Computed values

Ti2N2ClBr (R3m), 2D sheet, 1 layer thick | PET-OMat-S+D3(BJ) (machine-learned potential) | cleaving energy: 0.35 J m-2
NbP (I41md), (110)-oriented surface, d_slab = 7.0 Å | LDA | E_vac − EF: 4.21 eV
Ge2SSe (P21/m) | SevenNet-l3i5 (machine-learned potential) (remark: doubtful: it includes the strain energy of another functional's geometry) | formation energy: -0.23 eV/atom
hcp Mg, Ag_Mg center, 1 in every 36 substituted | PBEsol (remark: doubtful) | energy of substitution: -0.25 eV
HgTe (F-43m), (110)-oriented surface, d_slab = 9.3 Å | PBEsol | surface formation energy: 0.17 J m-2
Ta3Nb2C5 (R-3m), neutral V_Nb center, relative to the pure elements, supercell of 40 atoms | PBE | E_form: 4.29 eV
L11 NiCu, (10-10)-oriented surface, d_slab = 5.0 Å | PBEsol | density of states within about 0.2 eV of the Fermi energy: 1.115 states/eV per atom | spin polarization near the Fermi level: -52.11 %
GaAl2PAs2 (P3m1), neutral V_As center (next to 4 Al), relative to the pure elements, supercell of 24 atoms | MACE-MPA-0 (machine-learned potential) | E_form: 3.36 eV
BeCoNiGe (F-43m), (110)-oriented surface, d_slab = 7.7 Å | MACE-MPA-0 (machine-learned potential) | surface formation energy: 1.33 J m-2
Mo2S3Se (Pm), 2D sheet, 2L | r2SCAN | average electron effective mass: 0.48 m0
InGa2AlO6 (R3) | PBEsol | Hill-averaged shear modulus GH: 89.71 GPa | Young's modulus (Voigt–Reuss–Hill average): 234.9 GPa | elastic modulus C11: 362.8 GPa | elastic modulus C12: 167.2 GPa | elastic modulus C13: 120.5 GPa | elastic modulus C33: 315.8 GPa
Bi2InSbSe6 (Cm) | PET-OMat-S+D3(BJ) (machine-learned potential) | formation energy: -0.39 eV/atom